Calculated properties

Formula  Space group  System  lab value  Functional  Remark  Result
La2RuNi3Si4  P4mm  -  -  DFT-PBE  -  magnetic moment 0.00 μB/atom
SrTi2Si2  P-3m1  -  -  DFT-PBE  -  density of states within about 0.2 eV of the Fermi level 0.734 states/eV per atom; spin polarisation near the Fermi level 56.21 %; largest spin moment on one atom 0.594 μB
KLaTi2O6  Amm2  -  -  SevenNet-l3i5 (machine-learned potential)  without LO-TO splitting  highest zone-center phonon 716 cm-1
tetragonal BaTiO3  P4mm  +0.75% biaxial strain in the (001) plane  unstrained BaTiO3 (perovskite, P4mm): a = 3.994 Å, density 6 g/cm³ (approximate)  DFT-PBE  -  lattice constant a 4.026 Å; lattice constant c 4.175 Å; density 5.722 g/cm³; mean distance to the nearest neighbour 2.101 Å; shortest distance from Ti to its first shell of neighbours 1.819 Å; longest distance from Ti to its first shell of neighbours 2.022 Å
CaO  -  at 12 GPa  CaO (Fm-3m) at ambient pressure: band gap 7.0 eV  GW (G0W0@LDA)  -  computed band gap 6.11 eV
ordered AlP0.25As0.5Sb0.25  Cm  -  -  DFT-PBEsol  doubtful  electron effective mass 0.32 m_e
VAsBr  -  sheet  -  DFT-PBEsol  -  mean distance to the nearest neighbour 2.489 Å; height between the outermost atoms 3.243 Å; lattice constant a 3.305 Å; mean distance from the V site to its 6 nearest neighbours 2.505 Å
NbWTe4  -  sheet, +1.5% biaxial strain in its plane  -  PET-OMAD-S (machine-learned potential)  -  lowest optical phonon at the zone centre (negative if imaginary) 68.13 cm⁻¹
L12 Pd3Au  Pm-3m  +1% biaxial strain in the (110) plane  -  DFT-r2SCAN  -  lowest optical phonon at the zone centre (negative if imaginary) 115.8 cm⁻¹
FePt2Ni9  P4/mmm  +2% uniaxial strain along [001], other dimensions held  -  DFT-PBEsol  -  density of states within about 0.4 eV of the Fermi level 1.319 states/eV per atom; spin polarisation near the Fermi level -56.73 %; largest spin moment on one atom 2.880 μB
AlNbO4  Cmmm  +2.4% biaxial strain in the (010) plane  -  DFT-PBE  -  lowest optical phonon at the zone centre (negative if imaginary) -98.03 cm⁻¹; mean electronic relative permittivity 5.248; long-wavelength refractive index (mean over directions) 2.291
ordered Sn0.25Ge0.5Si0.25O2  Pm  -  -  MACE-MPA-0 (machine-learned potential)  -  shear modulus (Hill average) 127.4 GPa; Young's modulus (Hill average) 318.4 GPa; Poisson's ratio (Hill average) 0.250; longitudinal speed of sound in a polycrystal 8.097 km/s; transverse speed of sound in a polycrystal 4.675 km/s; elastic Debye temperature 717.8 K
ZrGeSn2S4Se4  P3m1  -  -  rev-vdW-DF2  -  formation energy -0.63 eV/atom
ordered Sn0.5Si4.5C  P3  -1% biaxial strain in the (0001) plane  -  DFT-PBE  -  electron effective mass 0.31 m_e
LaScHf2O7  C2  +0.8% uniaxial strain along [010]  -  DFT-PBEsol  -  hole mass (harmonic mean over directions) 1.536 m_e; energy relative to the unstrained cell -0.022 meV/atom; uniaxial stress, positive in tension 0.166 GPa
ordered In0.5Ga0.25Al0.25P  Cm  -  -  WC  doubtful: it includes the strain energy of another functional's geometry  formation energy -0.33 eV/atom